Task: estimate the r2SCAN+SOC result for the (11-20) surface of W2MoSiC4 (P3m1) (6.2 Å film) (remark: doubtful: the cells may differ in a second way, such as a distortion that only some of them made, so their differences needn't come from the stated change).
Answer: electronic density of states near the Fermi level (within about 0.2 eV) 0.317 states/eV per atom